DFT (r2SCAN) predicts that BaSrTi2O6 in R3m has a bulk modulus of 130 GPa.
optPBE-vdW gives V2Al3 in C2/m a bulk modulus of 125 GPa.
MACE-MPA-0 (machine-learned potential) gives Ga$_{2}$Ag$_{2}$GeO$_{6}$ in C2/m, No. 12 a bulk modulus of 107 GPa.
GFN1-xTB (tight binding) predicts that In$_{3}$P$_{2}$As in Pmm2, No. 25 has a bulk modulus of 62 GPa.
PET-OMat-S (machine-learned potential) gives Al$_{4}$Ni$_{2}$HfY in Amm2, No. 38 a bulk modulus of 109 GPa.
EAM (force field) gives Cu$_{3}$Ni$_{7}$ in C2/m, No. 12 a bulk modulus of 165 GPa.
DFT-PBEsol gives Cu4Si in I4/m a bulk modulus of 169 GPa.
PET-OMat-S (machine-learned potential) gives tetragonal WBaO$_{4}$ a bulk modulus of 54 GPa. In experiments on it, the bulk modulus is 57 GPa.
PET-OMat-S+D3(BJ) (machine-learned potential) predicts that Ga$_{2}$InTe$_{2}$Se in Cm, No. 8 has a bulk modulus of 23 GPa.
SevenNet-0 (machine-learned potential) predicts that In$_{2}$Mg$_{2}$Ca$_{3}$ in Immm, No. 71 has a bulk modulus of 32 GPa.
DFT-PBEsol predicts that Ag$_{6}$Y$_{2}$Ca in P6/mmm, No. 191 has a bulk modulus of 69 GPa.
DFT-PBEsol gives ZnLaSi in Cmcm, No. 63 a bulk modulus of 84 GPa.
DFT (r2SCAN) gives CsGaO2 in C2/m a bulk modulus of 112 GPa.
DFT-PBEsol predicts that Fe$_{2}$VTiTa$_{2}$ in C2/m, No. 12 has a bulk modulus of 227 GPa.
hybrid DFT (HSE06) predicts that AlAgSeS in I2$_{1}$2$_{1}$2$_{1}$, No. 24 (remark: doubtful: the cell is unstable against strain in DFT) has a bulk modulus of 60 GPa.
SevenNet-0 (machine-learned potential) predicts that Hf$_{2}$CBi in P6$_{3}$/mmc, No. 194 has a bulk modulus of 119 GPa.